Formula, Symmetry, Case, Theory, Remark, Result
cubic SrTiO3, Pm-3m, "P on Ti's site, in the growth that favours it most, with chemical potentials relative to the elements of -0.18 eV for P and -2.47 eV for Ti", r²SCAN with HSE06 band edges + a hydrogenic model with r²SCAN's band mass, not checked against measurements, "E_f(q = 0, E_F = E_VBM) 3.12 eV"
tetragonal P42/nmc Hf0.5Zr0.5O2 with Pb substituting 3.12% of the cation sites and charge-compensating vacancies on 1.56% of the O sites, -, "stress-free, one quasi-random Zr16Hf15PbO63 cell", DFT (LDA), not checked against measurements, minimum pseudocubic lattice parameter 5.030 Å; intermediate-length cell edge in the pseudocubic setting 5.032 Å; maximum pseudocubic lattice parameter 5.119 Å